DFT results

[r2SCAN+rVV10] Fe5S8 (P4332): volume = 17.9 Å³/atom
[r2SCAN+U] triclinic Au₂Co₂O₅ (P-1): volume = 12.1 Å³/atom